formula; symmetry; theory; result
Cs2SiSe4; C2/m; r²SCAN+rVV10; ΔH_f -1.05 eV/atom
B9O13Cl; P21; r²SCAN+rVV10; "shear modulus 49 GPa; elastic modulus (E) 112 GPa"
BaPbF6; R-3m; r²SCAN+rVV10; "mass density 6.13 g/cm3; energy relative to the most stable decomposition products 20 meV per atom; cohesive energy 4.32 eV/atom"
CsSmZnTe3; Cmcm; r2SCAN; ΔH_f -1.33 eV/atom
PbCu2Br6; P21; r²SCAN+rVV10; net magnetization 0.00 μB/atom
Li3Bi; R-3m; r2SCAN; volume 19.4 Å3/atom
rhombohedral Li5AsSe; R3m, No. 160; r²SCAN+rVV10; calculated band-gap energy 1.70 eV
rhombohedral calcium hexafluoroplumbate; R-3, No. 148; r²SCAN+rVV10; volume 12.2 Å3/atom